DFT results

| Compound | Symmetry | System | Theory | Remark | Result | measured |
|---|---|---|---|---|---|---|
| Pd2GaTe | Pmc21, no. 26 | (110) face | RPBE | on (110), next to Ga and Pd | barrier to splitting gaseous O2 in RPBE 0.27 eV; energy of O2's fragments side by side in RPBE -1.45 eV | - |
| melilite-type Ca2CoSi2O7 | - | - | r²SCAN | - | density 3.34 g/cm³; energy above competing phases 38 meV/atom; cohesive energy 6.07 eV/atom | - |
| Li3Pb | Fm-3m, no. 225 | - | r2SCAN+rVV10 | - | density 5.18 g/cm³; cohesive energy 2.37 eV/atom; states at Fermi level 0.309 per eV per atom | density 5.06 g/cm³ (β-Li3Bi type, X-ray density, X-ray diffraction) |
| Dy3GaO6 | Cmc21, no. 36 | - | r²SCAN | - | bulk modulus 157 GPa | - |